Computed values

Within HSE06 (partly with r2SCAN force constants) + T-matrix and Boltzmann transport, a Sb substitutional on Ga in alpha-Ga2O3 in R-3c, rhombohedral (defect charge +2, concentration 1e20 cm⁻³, carrier-phonon scattering not included) (remark: the same calculation in r2SCAN missed its lab check on dopants that give free carriers) is found to have an average phonon-defect relaxation rate 1/τ at 1.5 THz, mass mismatch only of 0.17 ns⁻¹, an average phonon-defect relaxation rate 1/τ at 2 THz, mass mismatch only of 0.69 ns⁻¹, an average phonon-defect relaxation rate 1/τ at 3 THz, mass mismatch only of 9.3 ns⁻¹, an average phonon-defect relaxation rate 1/τ at 4 THz, mass mismatch only of 33 ns⁻¹, an average phonon-defect relaxation rate 1/τ at 6 THz, mass mismatch only of 23 ns⁻¹ and an average phonon-defect relaxation rate 1/τ at 8 THz, mass mismatch only of 23 ns⁻¹.